First-principles data

[ωB97M-V//ωB97X-D3(BJ)] gaseous C2F3Cl, name: chlorotrifluoroethylene: Cl 3p component of the MO hosting the attached electron after geometry relaxation of the anion = 40 %, C 2p component of the MO hosting the attached electron after geometry relaxation of the anion = 31 %, C 2s component of the MO hosting the attached electron after geometry relaxation of the anion = 16 %, F 2p component of the MO hosting the attached electron after geometry relaxation of the anion = 8 %, fraction of the relaxed anion's excess-electron orbital outside the occupied free-atom shells = 5 %, rms radius of the added electron's orbital at the anion equilibrium geometry = 1.8 Å
[ωB97M-V//ωB97X-D3(BJ)] gaseous SnCl3(OAc), name: (acetato)trichlorotin: Cl 3p component of the MO hosting the attached electron after geometry relaxation of the anion = 43 %, Sn 5s component of the MO hosting the attached electron after geometry relaxation of the anion = 33 %, Sn 5p component of the MO hosting the attached electron after geometry relaxation of the anion = 15 %, O 2p component of the MO hosting the attached electron after geometry relaxation of the anion = 4 %, rms radius of the added electron's orbital at the anion equilibrium geometry = 2.3 Å
[ωB97M-V//ωB97X-D3(BJ)] gaseous SiCl4(NHMe2), name: tetrachloro(dimethylamine)silicon: Cl 3p component of the MO hosting the attached electron after geometry relaxation of the anion = 36 %, Si 3s component of the MO hosting the attached electron after geometry relaxation of the anion = 33 %, Si 3p component of the MO hosting the attached electron after geometry relaxation of the anion = 17 %, N 2p component of the MO hosting the attached electron after geometry relaxation of the anion = 5 %, fraction of the relaxed anion's excess-electron orbital outside the occupied free-atom shells = 5 %, rms radius of the added electron's orbital at the anion equilibrium geometry = 2.2 Å
[ωB97M-V//ωB97X-D3(BJ)] gaseous GeCl2(OH)2, name: dichlorodihydroxygermane: Cl 3p component of the MO hosting the attached electron after geometry relaxation of the anion = 34 %, Ge 4s component of the MO hosting the attached electron after geometry relaxation of the anion = 29 %, Ge 4p component of the MO hosting the attached electron after geometry relaxation of the anion = 18 %, O 2p component of the MO hosting the attached electron after geometry relaxation of the anion = 13 %, fraction of the relaxed anion's excess-electron orbital outside the occupied free-atom shells = 5 %, rms radius of the added electron's orbital at the anion equilibrium geometry = 2.1 Å